Calculated properties

Q: What does r²SCAN give for LiLaOS (P4/nmm)?
A: The mh* (ab plane) is 1.4 mₑ and the hole effective mass along the c axis is 1.7 mₑ.

Q: What does r2SCAN+rVV10 give for RbNaSe (P4/nmm)?
A: The mh* (ab plane) is 1.4 mₑ and the hole effective mass along the c axis is 8.7 mₑ.

Q: What does r²SCAN give for CaZrWO6 (P-31c)?
A: The mh* (ab plane) is 4.4 mₑ and the hole effective mass along the c axis is 6.7 mₑ.

Q: What does r2SCAN+rVV10 give for Cs2NaTl3Cl6 (C2/m)?
A: The hole effective mass along a direction 4° from [101] is 2.5 mₑ, the m*h (∥ [10−1]) is 3.6 mₑ and the hole eff. mass (b direction) is 4.1 mₑ.

Task: estimate the r²SCAN result for AgCrZrS4 (P2/m).
Answer: hole effective mass along a direction 25° from [10−1] 0.33 mₑ, hole eff. mass (b direction) 1.2 mₑ and hole effective mass along a direction 14° from [101] 1.5 mₑ

Q: What does r2SCAN+rVV10 give for Fr2SnAt2Cl2 (I4/mmm)?
A: The mh* (ab plane) is 0.24 mₑ.

Q: What does r2SCAN+rVV10 give for Fr(NH3)2NH2 (C2221)?
A: The hole eff. mass (b direction) is 4.2 mₑ, the hole effective mass along the c axis is 10 mₑ and the hole effective mass along a is 14 mₑ.

Task: estimate the r2SCAN+rVV10 result for Cd4MnSe5 (I-4).
Answer: mh* (ab plane) 1.5 mₑ and hole effective mass along the c axis 1.0 mₑ

Q: What does r2SCAN+U+rVV10 give for TlCdFeCl5 (C2/c)?
A: The hole effective mass at 6 degrees from the crystallographic c direction is 17 mₑ and the hole eff. mass (b direction) is 18 mₑ.

Q: What does r²SCAN give for Cs2Hg(CO3)2 (C2/m)?
A: The hole eff. mass (b direction) is 0.57 mₑ and the hole effective mass along a direction 2° from [10−1] is 37 mₑ.

Q: What does r2SCAN+rVV10 give for C12H16FeN6O2S2 (P-1)?
A: The hole effective mass at 8 degrees from the crystallographic c direction is 30 mₑ.

Task: estimate the r2SCAN+rVV10 result for Cs3Ta2Ni3S8 (C2).
Answer: hole eff. mass (b direction) 5.8 mₑ, hole effective mass along a direction 8° from [101] 7.7 mₑ and hole effective mass at 22 degrees from the crystallographic c direction 26 mₑ

Q: What does r²SCAN give for CsOCN (Ima2)?
A: The hole eff. mass (b direction) is 6.3 mₑ, the hole effective mass along the c axis is 8.6 mₑ and the hole effective mass along a is 8.6 mₑ.

Q: What does r²SCAN give for LaAg(SeO4)2 (P-1)?
A: The effective hole mass along a direction 3 degrees from the crystallographic b axis is 2.0 mₑ and the hole effective mass at 4° from the a axis is 14 mₑ.

Task: estimate the r2SCAN+rVV10 result for LiGaI4 (P2_1/c).
Answer: hole eff. mass (b direction) 1.7 mₑ, hole mass 14° off the bc-plane normal 3.8 mₑ and hole effective mass at 14 degrees from the crystallographic c direction 6.0 mₑ

Q: What does r2SCAN+U give for NiAuF6 (C2/c)?
A: The hole effective mass along a direction 4° from [10−1] is 3.6 mₑ and the hole eff. mass (b direction) is 13 mₑ.